With isotropic Eliashberg theory in r2SCAN, we obtain for Pd3B in Pnma a T_c obtained from the isotropic Eliashberg equations with the r²SCAN functional of 0.0 K.

Calculations on W2CoB2 in Immm with isotropic Eliashberg theory in r2SCAN yield a T_c obtained from the isotropic Eliashberg equations with the r²SCAN functional of 0.1 K.